{"formula": "TeO3", "sg": "R-3c", "case": "vanadium on the Te site, 1 in 8", "xc": "GGA-PBEsol", "net spin magnetisation per cell [Bohr magnetons]": 1, "largest single-site spin moment (m_max) [Bohr magnetons]": 0.103}
{"formula": "Ba2WO5", "sg": "Pnma", "case": "Cu on the W site, 1 in 4", "xc": "r²SCAN", "net spin magnetisation per cell [Bohr magnetons]": 1, "largest single-site spin moment (m_max) [Bohr magnetons]": 0.627}
{"formula": "SnGe3Si2N8", "sg": "C2/m", "case": "neutral missing Ge atom (4-fold site), 28-atom cell", "xc": "AM05", "remark": "doubtful: the moment doesn't fit the electron count, so bands are partly filled on this k-mesh", "net spin magnetisation per cell [Bohr magnetons]": 0.674, "largest single-site spin moment (m_max) [Bohr magnetons]": 0.138}
{"formula": "K3NaP2O6F2", "sg": "P-3m1", "case": "neutral P self-interstitial, 42-atom cell", "xc": "r²SCAN", "net spin magnetisation per cell [Bohr magnetons]": 1, "largest single-site spin moment (m_max) [Bohr magnetons]": 0.105}
{"formula": "I", "sg": "C2", "case": "Te on a lattice site (site 3 of 4), 1 in 24", "xc": "TM", "net spin magnetisation per cell [Bohr magnetons]": 1.003, "largest single-site spin moment (m_max) [Bohr magnetons]": 0.358}
{"formula": "AuSbS2", "sg": "P-1", "case": "neutral Sb vacancy, 32-atom cell", "xc": "rVV10", "net spin magnetisation per cell [Bohr magnetons]": 1, "largest single-site spin moment (m_max) [Bohr magnetons]": 0.224}
{"formula": "wolframite-type ScTaO4", "sg": "P2/c", "case": "Mn on the Ta site, 1 in 8", "xc": "GGA-PBEsol", "net spin magnetisation per cell [Bohr magnetons]": 2, "largest single-site spin moment (m_max) [Bohr magnetons]": 1.698}
{"formula": "LaScBi2O6", "sg": "R3", "case": "Si substituting for Bi (site 2 of 2), 1 in 6", "xc": "r2SCAN+D3(BJ)-ATM", "remark": "doubtful", "net spin magnetisation per cell [Bohr magnetons]": 0.125, "largest single-site spin moment (m_max) [Bohr magnetons]": 0.004}
{"formula": "AgCd2GaS4", "sg": "Pmn2_1", "case": "Pb on the Ga site, 1 in 4", "xc": "GGA-PBEsol", "net spin magnetisation per cell [Bohr magnetons]": 0.926, "largest single-site spin moment (m_max) [Bohr magnetons]": 0.142}
{"formula": "RhPtCu2", "sg": "Cm", "case": "Fe on the Pt site, 1 in 9", "xc": "GGA-PBEsol", "remark": "doubtful", "net spin magnetisation per cell [Bohr magnetons]": 4.421}
{"formula": "NaMgCuF6", "sg": "P312", "case": "neutral H interstitial, 27-atom cell", "xc": "GGA-PBEsol", "net spin magnetisation per cell [Bohr magnetons]": 5, "largest single-site spin moment (m_max) [Bohr magnetons]": 1.113}
{"formula": "NaLiMnS2", "sg": "P1", "case": "neutral missing Li atom, 30-atom cell", "xc": "GGA-PBEsol", "remark": "doubtful: it relaxed to a cell whose proportions differ from the given one's by over 8%", "net spin magnetisation per cell [Bohr magnetons]": 0.598, "largest single-site spin moment (m_max) [Bohr magnetons]": 3.888}
{"formula": "Sb4Te3", "sg": "R-3m", "case": "Fe on the Sb site (site 2 of 4), 1 in 32", "xc": "LDA+U", "remark": "doubtful: the moment doesn't fit the electron count, so bands are partly filled on this k-mesh", "net spin magnetisation per cell [Bohr magnetons]": 4.701, "largest single-site spin moment (m_max) [Bohr magnetons]": 3.605}
{"formula": "4H-Ge", "case": "Mo on a lattice site (site 2 of 2), 1 in 32", "xc": "GGA-PBEsol", "net spin magnetisation per cell [Bohr magnetons]": 1.998, "largest single-site spin moment (m_max) [Bohr magnetons]": 1.284}
{"formula": "CsKCl2F2", "sg": "I4mm", "case": "neutral missing Cl atom (5-fold site), 30-atom cell", "xc": "GAM", "net spin magnetisation per cell [Bohr magnetons]": 1.002, "largest single-site spin moment (m_max) [Bohr magnetons]": 0.513}
{"formula": "B1 MgSe", "case": "Ir on the Mg site, 1 in 16", "xc": "r²SCAN", "net spin magnetisation per cell [Bohr magnetons]": 0.999, "largest single-site spin moment (m_max) [Bohr magnetons]": 0.599}
{"formula": "Ba2MgB2O6", "sg": "R-3m", "case": "Zn substituting for B, 1 in 8", "xc": "GGA-PBEsol", "net spin magnetisation per cell [Bohr magnetons]": 0.997, "largest single-site spin moment (m_max) [Bohr magnetons]": 0.177}
{"formula": "HfSnSe2Te2", "sg": "P-3m1", "case": "V substituting for Hf, 1 in 4", "xc": "LDA", "remark": "doubtful", "net spin magnetisation per cell [Bohr magnetons]": 1.397}
{"formula": "MnPt3O6", "sg": "Cmmm", "case": "neutral missing Pt atom (6-fold site), 30-atom cell", "xc": "r2SCAN-L", "remark": "not the ground state", "net spin magnetisation per cell [Bohr magnetons]": 11, "largest single-site spin moment (m_max) [Bohr magnetons]": 3.945}
{"formula": "YCd2SbO6", "sg": "R3", "case": "Sn substituting for Sb, 1 in 4", "xc": "HSE", "net spin magnetisation per cell [Bohr magnetons]": 1, "largest single-site spin moment (m_max) [Bohr magnetons]": 0.190}
{"formula": "β-As2Te3", "sg": "R-3m", "case": "Cr on the Te site (3-fold site), 1 in 21", "xc": "r2SCAN+SOC", "remark": "doubtful: the moment doesn't fit the electron count, so bands are partly filled on this k-mesh", "net spin magnetisation per cell [Bohr magnetons]": 3.381, "largest single-site spin moment (m_max) [Bohr magnetons]": 3.485, "max. abs. orbital moment on a single atom [Bohr magnetons]": 0.001}
{"formula": "Sn3S4Se2", "case": "neutral missing Se atom in a sheet, 36-atom cell", "xc": "MS-PBEl", "remark": "doubtful", "net spin magnetisation per cell [Bohr magnetons]": 0.500, "largest single-site spin moment (m_max) [Bohr magnetons]": 0.034}
{"formula": "TaNbO5", "sg": "Cc", "case": "neutral O vacancy (site 5 of 5), 28-atom cell", "xc": "r2SCAN+rVV10", "net spin magnetisation per cell [Bohr magnetons]": 2, "largest single-site spin moment (m_max) [Bohr magnetons]": 0.405}
{"formula": "Cs2ThBr5I", "sg": "I4mm", "case": "neutral interstitial H atom, 36-atom cell", "xc": "GGA-PBEsol", "net spin magnetisation per cell [Bohr magnetons]": 1, "largest single-site spin moment (m_max) [Bohr magnetons]": 0.769}
{"formula": "ZnPS3", "case": "neutral missing P atom in a sheet, 30-atom cell", "xc": "LDA", "net spin magnetisation per cell [Bohr magnetons]": 1, "largest single-site spin moment (m_max) [Bohr magnetons]": 0.252}
{"formula": "Cs2H2SSe", "sg": "P1", "case": "neutral H vacancy (next to 1 S), 36-atom cell", "xc": "GGA-PBEsol", "net spin magnetisation per cell [Bohr magnetons]": 1}
{"formula": "NiBF5", "sg": "C2/c", "case": "O on the F site (site 1 of 3), 1 in 20", "xc": "BEEF-vdW", "remark": "not the ground state", "net spin magnetisation per cell [Bohr magnetons]": 9, "largest single-site spin moment (m_max) [Bohr magnetons]": 1.811}
{"formula": "CaGeO3 perovskite", "sg": "Pnma", "case": "Er on the Ca site, 1 in 8", "xc": "r²SCAN", "remark": "doubtful", "net spin magnetisation per cell [Bohr magnetons]": 2.841, "largest single-site spin moment (m_max) [Bohr magnetons]": 2.830}
{"formula": "Al6P5As", "sg": "C222", "case": "Ge substituting for Al (next to 4 P), 4.17% Ge", "xc": "GGA-PBEsol", "remark": "doubtful", "net spin magnetisation per cell [Bohr magnetons]": 0.225, "largest single-site spin moment (m_max) [Bohr magnetons]": 0.027}
{"formula": "WAlO4", "sg": "C2/m", "case": "Ge on the Al site, 1 in 6", "xc": "optB88-vdW", "net spin magnetisation per cell [Bohr magnetons]": 1, "largest single-site spin moment (m_max) [Bohr magnetons]": 0.310}
{"formula": "Cd3Zn4O7", "sg": "Cm", "case": "Fe on the Zn site (site 1 of 4), 1 in 12", "xc": "GGA-PBEsol", "remark": "doubtful: the moment doesn't fit the electron count, so bands are partly filled on this k-mesh", "net spin magnetisation per cell [Bohr magnetons]": 4.64, "largest single-site spin moment (m_max) [Bohr magnetons]": 3.557}
{"formula": "InGa2Al3P6", "sg": "P-4m2", "case": "neutral Ga interstitial, 24-atom cell", "xc": "GGA-PBEsol", "remark": "doubtful: the cell isn't fully relaxed", "net spin magnetisation per cell [Bohr magnetons]": 0.000, "largest single-site spin moment (m_max) [Bohr magnetons]": 0.000}